First-principles data

Within DFT-PBE, CuCrSe2 [R-3m, no. 166] is found to have a net magnetic moment of 0.8 μB per atom.
Within rVV10, W3ReSe8 [P-6m2, no. 187] (at 4.5 GPa) is found to have a volume of 20 Å³ per atom.
Within DFT-r2SCAN, K2NiV2O7 [P2, no. 3] is found to have a largest spin moment on one atom of 1.670 μB.
Within DFT (LDA), A15 Nb3Ge (+2% biaxial strain in the (110) plane) is found to have a density of states within about 0.2 eV of the Fermi level of 1.198 states/eV per atom, an energy relative to the unstrained cell of 9.042 meV/atom and a mean in-plane stress, positive in tension of 4.946 GPa.
PtSi [Pm-3m, no. 221] (on the lattice of CoSi) was studied in WC, where its density of states within about 0.2 eV of the Fermi level equals 0.221 states/eV per atom and its mean Fermi velocity equals 11.69 10⁵ m/s.
LuGa3O6 [Cm] was studied in DFT-PBEsol (remark: doubtful: it relaxed to a cell whose proportions differ from the given one's by over 8%), where its lowest optical phonon at the zone centre (negative if imaginary) equals 75.93 cm⁻¹.
WSSe [Cm] was studied in GFN1-xTB (tight binding), where its volume equals 18 Å³ per atom.
GeC [P63/mmc] was studied in DFT (LDA), where its volume equals 18 Å³ per atom.